Calculated properties

reaction Ir(CH2CHCH2)(CO)3(g) + 7 H2O2(g) → Ir(s) + 3 CO2(g) + 3 CO(g) + 3/2 H2(g) + 8 H2O(g) by CCSD(T) with measured sublimation enthalpies => heat of reaction at 298 K (ΔH) -21.92 eV
deposition of solid Rh from one Rh(CH2CHCH2)3(g) and 17/2 O3(g), releasing 9 CO2(g) and 15/2 H2O(g) by ωB97M(2) with measured sublimation enthalpies (remark: the same calculation in ωB97M-V missed its lab check) => heat of reaction at 298 K (ΔH) -72.56 eV